Simulation summary

formula; space group; system; method; remark; workfunction [eV]
monoclinic WTa4Se10; Cm; 2D sheet, 1L nanosheet; r2SCAN+D3(BJ); -; 5.40
Ti2Ge; -; (10-10)-oriented film, thickness ~12 Å, Ni replacing the outermost Ti atoms; r2SCAN; -; 5.07
monoclinic CuSr2(010) slab; C2/m; t_film = 6.4 Å; r2SCAN; -; 2.77
Au5Sc; -; (010)-oriented film, thickness ~8 Å, Cu replacing the outermost Au atoms; r2SCAN; -; 3.65
orthorhombic Rh3Zr2Hf(001) slab; Immm; t_film = 14.9 Å; r2SCAN+SOC; -; 3.94
TaPt; P4/mmm; (110) surface, 13.8 Å film; r2SCAN+SOC; -; 4.52
tetragonal InMnHf2(110) slab; P4/mmm; t_film = 4.4 Å; LDA; -; 4.02
monoclinic AuLiP2(010) slab; C2/m; t_film = 8.0 Å; HSE06; doubtful; 4.97
monoclinic AgPdS4(010) slab; P2/c; t_film = 11.6 Å; PBEsol; -; 5.16
HfNbMn2; P4/mmm; (110) surface, 8.7 Å film; LDA; -; 4.66
hexagonal AlCrTaC(11-20) slab; P-6m2; t_film = 4.5 Å; r2SCAN; doubtful: the cell's symmetry or starting geometry may have kept it from a lower structure; 4.03
orthorhombic NbTi5(010) slab; Amm2; t_film = 9.8 Å; PBEsol; -; 3.46
hexagonal SnCoTi(11-20) slab; P63/mmc; t_film = 8.8 Å; LDA; -; 4.79
tetragonal CuAuCaGe2(100) slab; I-4m2; t_film = 4.2 Å; r2SCAN; -; 3.69
Zn2Ba3Ge4; -; (110)-oriented film, thickness ≈ 8 Å, indices referred to the ordered cell; HSE06; doubtful: this k-mesh is coarse for a metal; 3.01
ThSe; Pm-3m; (110) surface, 20.4 Å film; r2SCAN; -; 2.35
orthorhombic PtCo4Ir2(100) slab; Imm2; t_film = 3.9 Å; PBEsol; -; 4.79
rhombohedral Hf2MgC(11-20) slab; R-3m; t_film = 9.8 Å; PBEsol; -; 3.38
La2Sc3; R-3m; (11-20) surface, 5.1 Å film; HSEsol; -; 2.95
NbRh; -; (101) film, about 11 Å thick, with Zr for the outermost Nb; HSE06; -; 4.12
trigonal Ru3Nb2Ti(11-20) slab; P-3m1; t_film = 8.8 Å; vdW-DF3-opt1; -; 4.60
La2CoPtGe4; Amm2; (010) surface, 8.6 Å film; PBEsol; -; 3.74
orthorhombic SnInCu2(100) slab; Pmmn; t_film = 6.1 Å; PBEsol; -; 4.24
rhombohedral AgNiPt2(11-20) slab; R-3m; t_film = 8.2 Å; BEEF-vdW; -; 4.98